DFT results

- Ca₂CrN₃ (#15), (0 1 0) surface plane: r²SCAN (remark: on (010), nearest to Ca and N) ΔE‡_diss(NH₃*, r²SCAN) 0.14 eV, NH₃ dissociation TS energy (r2SCAN) -0.68 eV, r²SCAN co-adsorption energy of adjacent NH₃ fragments -1.79 eV
- CaCoSi₂ (#57), (0 1 0) surface plane: r²SCAN (remark: on (010), N next to Ca, H to Ca and Si) ΔE‡_diss(NH₃*, r²SCAN) 0.81 eV, r2SCAN E_act for surface dissociation of NH₃ (gas-phase initial state) 0.05 eV, r²SCAN co-adsorption energy of adjacent NH₃ fragments -1.03 eV, NH₃ dissociation TS energy (r2SCAN) 0.05 eV
- HfCu₆Ga₂Al₂Ge₂ (#71), (0 1 0) surface plane: r²SCAN (remark: on the HfGa2Ge2 side of (010), nearest to Ga and Hf) ΔE‡_diss(NH₃*, r²SCAN) 1.16 eV, NH₃ dissociation TS energy (r2SCAN) -0.18 eV, r²SCAN co-adsorption energy of adjacent NH₃ fragments -0.84 eV
- ordered Y₅GaTe₀.₅S₃.₅ (#6), (0 1 0) surface plane: r²SCAN (remark: on the Y5GaS4 side of (010), N next to Y, H to Ga and Y) ΔE‡_diss(NH₃*, r²SCAN) 0.79 eV, NH₃ dissociation TS energy (r2SCAN) -0.25 eV, r²SCAN co-adsorption energy of adjacent NH₃ fragments -1.35 eV